gas-phase reaction MoCpMe(CO)3 → MoCpMe(CO)2 + CO by CCSD(T)//PBE0-D3(BJ) => bond dissociation enthalpy at 298 K 150.9 kJ/mol
Si(110) surface with each topmost Si atom bonded to one H atom, etch step (*Si)(*SiH)2SiH + HCl(g) → (*Si)(*SiH)2SiCl + H2(g) (HCl replacing H), 1.25 nm² cell by HSE06-D3(BJ)//r2SCAN+rVV10 with a ωB97M-V cluster correction (remark: r2SCAN+rVV10 missed its lab check on barriers) => activation barrier (from the adsorbed state) 1.55 eV, transition-state energy (relative to the separated reactants) 1.42 eV, reverse barrier (from the adsorbed products) 1.53 eV
amorphous InGaZnO₄ generated with a cooling rate of 270 K/ps, Zn atom (bonded to 3 O; to 4 O without the defect; 1.77 Å from the defect) at an O vacancy (charge 0; the missing O was bonded to 1 In and 2 Zn; nearest metals Zn at 1.4 Å, In at 1.7 Å, Zn at 1.8 Å, In at 3.2 Å and Zn at 3.5 Å) by DFT-r2SCAN (remark: such values missed their lab check; a learned potential made the glass; the structure isn't a minimum in HSE06) => quadrupole coupling C_Q of ⁶⁷Zn -31.4 MHz, field-gradient asymmetry η 0.88
NbB₂ [P6/mmm], vacancy-assisted Cu migration, on Nb's site, paired with a vacancy of Nb by DFT-r2SCAN (remark: not checked against measurements; the ideal crystal is unstable in this method) => solute-vacancy binding energy (positive if they attract) 0.15 eV
amorphous SiO₂ with a surface OH density of 4.1 nm⁻², Cl atom (in C3H8ClOSi; bonded to Si; accepting an H bond from O) of the adsorbed product of the step O-Si(nPr)Cl2* + H2O → O-Si(nPr)Cl(OH)* + HCl (earlier: Si(nPr)Cl3 binds at O-H and loses Cl as HCl), coverage 0.69 per nm² by r2SCAN+rVV10 (remark: one small patch, and a learned potential made the glass; the surface is metastable, as it has a lower form; the product may have lower forms) => bond length Cl-Si 2.10 Å, hydrogen-bond length from H to its acceptor (accepted from O) 2.19 Å, height above the adsorbate-free surface's top heavy atom -0.4 Å
bare Mo(110), reaction Hf(NMe2)4 → C8H23HfN4* + H* (by C-H scission; Hf(NMe2)4 = tetrakis(dimethylamido)hafnium) at a full inhibitor layer of bis(dimethylamino)dimethylsilane (bound by SiMe2(NMe2)2 → SiC6H17N2* + ½ H2; 2.0 per nm²), 1.54 nm² cell, gas at 10 Pa by transition-state theory on r2SCAN+rVV10 (remark: not checked against measurements; an unconfirmed saddle; the inhibitors move aside, over an unknown barrier; with estimated vibrations) => Arrhenius activation energy of the reaction from the adsorbed state (250 °C) 1.46 eV, log10 of the prefactor of the reaction from the adsorbed state in s⁻¹ (250 °C) 9.1, log10 of the rate constant of the reaction from the adsorbed state in s⁻¹ (250 °C) -5.0, log10 of the reaction probability per collision (250 °C) -18.6
TiN [Fm3̄m], isolated [110] nanowire with a diameter of 1.21 nm, made, 36 atoms per repeat, as Ti18N18, 300 K, current along the wire by PBEsol on rescaled r2SCAN geometries (remark: not checked against measurements) => ballistic conductance (Fermi level shifted by -0.2 eV) 5.88 G₀, ballistic conductance (Fermi level shifted by -0.1 eV) 4.52 G₀, ballistic conductance (Fermi level shifted by +0.1 eV) 6.42 G₀, ballistic conductance (Fermi level shifted by +0.2 eV) 6.43 G₀
bare Ge(100), with buckled dimers (p(2×2)), SiCl4 adsorbed, 1.28 nm² cell, gas at 10 Pa by transition-state theory on r2SCAN+rVV10 => log10 of the equilibrium fractional coverage by the intact molecule, ignoring reactions (250 °C) -8.2
BC on the (211) surface of rhodium by rev-vdW-DF2 => shortest bond from adsorbate B to surface Rh 2.05 Å, shortest bond from adsorbate C to surface Rh 1.87 Å, B-C bond length within the adsorbate 1.48 Å
amorphous In-Ga-Zn-O (In:Ga:Zn = 1:1:4), O atom (of those within 4 Å) whose 1s level changes most at an O vacancy (charge 0) by r2SCAN with a full core hole (remark: such values missed their lab check; a learned potential made the glass; some sites may ionize in a larger cell; some sites include a lasting rearrangement of the glass) => onset of the O K-edge absorption (where the cross-section reaches 0.25 Mb, with 1 eV broadening, calibrated to ZnO's measured peak, mean over 16 sites) 531.88 eV, onset of the O K-edge absorption (where the cross-section reaches 0.25 Mb, with 1 eV broadening, calibrated to ZnO's measured peak, lowest of 16 sites) 531.25 eV, onset of the O K-edge absorption (where the cross-section reaches 0.25 Mb, with 1 eV broadening, calibrated to ZnO's measured peak, highest of 16 sites) 532.56 eV, scatter (1σ) of the onset of the O K-edge absorption (over 16 sites) 0.40 eV, onset of the O K-edge absorption (where the cross-section reaches 0.25 Mb, with 1 eV broadening, calibrated to ZnO's measured peak, mean over the 4 sites where it's bonded to 1 Ga and 3 Zn) 532.31 eV, onset of the O K-edge absorption (where the cross-section reaches 0.25 Mb, with 1 eV broadening, calibrated to ZnO's measured peak, mean over the 4 sites where it's bonded to 4 Zn) 531.84 eV
2H-MoTe2 [P63/mmc], Re on Mo's site by r2SCAN+rVV10 with HSE06 band edges (remark: such peaks were too low in GaN) => emission peak if radiative (hole capture at charge 0) 0.70 eV
GaAs, Er dopant on a Ga site (ErGa), neutral, 1e20 defects/cm³ by r2SCAN + T-matrix and Boltzmann transport (remark: this method missed its lab check) => lattice thermal conductivity at 300 K (free paths limited by boundaries to 20 nm) 5.39 W/(m K), lattice thermal conductivity at 300 K (free paths limited by boundaries to 100 nm) 9.72 W/(m K), lattice thermal conductivity at 300 K (free paths limited by boundaries to 1000 nm) 14.6 W/(m K)
β-Si₃N₄(0001) slab whose surface carries 6.0 F atoms and 6.0 NH species per nm², etch step (*N)SiF3 + CHF3(g) → *N(CHF2) + SiF4(g) (CHF3 breaking the last Si-N back bond; once the site has reacted with 2 HF), 1.50 nm² cell by rev-vdW-DF2//r2SCAN+rVV10 (remark: r2SCAN+rVV10 missed its lab check on barriers; a lower path may exist) => activation barrier (from the adsorbed state) 3.12 eV, transition-state energy (relative to the separated reactants) 2.83 eV, reverse barrier (from the adsorbed products) 3.52 eV, overall barrier (largest rise from any state to a later one, desorption included) 3.12 eV
gas-phase dissociative ionization e⁻ + GaMe2Ph → GaMe2⁺ + Ph + 2 e⁻ by B2GP-PLYP-D3(BJ)//ωB97X-D3(BJ) (remark: not checked against measurements) => thermochemical threshold energy at 0 K 9.69 eV
TiSi₂ [Fddd], C54 structure, axes b < a < c, in compression along [010], other stresses relaxed by DFT-r2SCAN => transverse strain (along [100], at 0.8% compressive strain) 0.1 %, transverse strain (along [100], at 2% compressive strain) 0.1 %, transverse strain (along [100], at 4% compressive strain) 0.4 %, transverse strain (along [100], at 6% compressive strain) 0.7 %, transverse strain (along [100], at 8% compressive strain) 1.1 %, transverse strain (along [100], at 10% compressive strain) 1.6 %
HCOO on the (101̄1) surface of ruthenium by RPBE//rev-vdW-DF2 (remark: the same calculation in rev-vdW-DF2 missed its lab check) => formation energy (against H2O(g), CH4(g) and H2(g)) 1.34 eV